| formula | symmetry | system | functional | remark | result |
|---|---|---|---|---|---|
| W/o-Hf0.5Zr0.5O2/W stack in short circuit ((001)-oriented Pca2_1 film, (110)-oriented metal) | - | film thickness 8 cation layers, ordered cations, bcc W constrained to the film's in-plane lattice, abrupt junctions, one domain, P vs. cubic fluorite, O inserted at the top interface at 1/6 per cation of the last plane | r2SCAN+rVV10 | not checked against measurements; such voltages were far off in lab checks, mostly with the wrong sign | built-in voltage (top electron barrier minus bottom, at zero displacement field) -0.01 V |
| vacuum-separated HfO2 (101) slab containing 3 cation planes and constructed from the tetragonal structure (space group P42/nmc) | - | Miller indices based on a 3.6 × 3.6 × 5.2 Å unit cell, relaxed in-plane lattice constants, areas taken before relaxation, unpassivated | LDA on r2SCAN+rVV10 geometries | not checked against measurements | energy of the crystal that it was cut from relative to the bulk monoclinic (P21/c) phase 114.6 meV per cation |
| [Co(SO4)2(H2O)4]²⁻ in aqueous solution | - | octahedral, quartet, ligand bound by 2 sulfuryl O; ligand, in any protonation state: sulfate | ωB97M-V/SMD//B3LYP-D4 with 12 explicit outer waters | - | total intrinsic atomic orbital charge on the outer waters -0.25 e |
| Ta2N | P-3m1 | randomly placed Mo atoms on Ta sites, 3.0 per 100 lattice sites, or 5% of the Ta sites | GGA-PBEsol | - | density of states at the Fermi level 0.40 states/(eV atom) |
| wurtzite aluminum nitride | P6_3mc, No. 186 | N interstitial, charge +2, spin 1/2, about C1 symmetry, nucleus: Al with 4 N at 1.82 to 1.93 Å, 1.93 Å from the atom with the most spin | r2SCAN on HSE06 geometries | - | quadrupole coupling eQVzz/h of ²⁷Al 19.8 MHz; net spin on the atom (in its Voronoi cell) 0.009 electrons |
| a Si dangling bond (backed by three Si) near the interface of Al2O3 on Si(001) | - | 0.5 Å into the Si from interface 2, the lower (001) face of Si against Al2O3, total charge 0, reaction: Si• + HF → Si-F + H | HISS | one path at one site in one model; the released atom ends up bonded, not free; an end point may not be fully relaxed; more than one step, with one saddle converged; the path dips below its end; the products have a lower arrangement; not checked against measurements | reverse barrier 0.73 eV |
| Si(110), with one H on each top Si atom, after adsorbing 1.6 H per nm² | - | 1.25 nm² cell | rev-vdW-DF2//r2SCAN+rVV10 | a rebuilt layer, which a real surface needn't reach; r2SCAN+rVV10 missed its lab check on level shifts | shift of the vacuum level from the unmodified surface (against the potential deep in the slab) 0.06 eV |
| hexagonal gallium nitride | - | Mo at an interstitial site, total spin moment of 0 μB in the +4 charge state and 1 μB in the +3 charge state, with a metastable structure in the +3 charge state | HISS | a lower electronic state was found; an unsure charge correction | mass-weighted displacement ΔQ between the charge states (+4/+3) 3.99 amu^½ Å; largest displacement of an atom between the charge states (+4/+3) 0.28 Å |